r2SCAN predicts that neutral interstitial Ni in alpha-K₃NiO₂ (supercell of 24 atoms) has a total magnetization of the cell of 4 μ_B and a largest single-site spin moment (m_max) of 0.840 μ_B. PBEsol+D3(BJ) gives substitutional As on the S site in potassium hydrosulfide in No. 63 (substitution level 1/8) a total magnetization of the cell of 1 μ_B and a largest single-site spin moment (m_max) of 0.356 μ_B. PBEsol predicts that a neutral Li vacancy defect in lithium zinc germanate in No. 31 (supercell of 32 atoms) has a total magnetization of the cell of 1 μ_B and a largest single-site spin moment (m_max) of 0.171 μ_B. PBEsol gives substitutional Fe on the Al site (site 1 of 2) in monocalcium aluminate in No. 11 (substitution level 1/8) a total magnetization of the cell of 5 μ_B and a largest single-site spin moment (m_max) of 3.829 μ_B.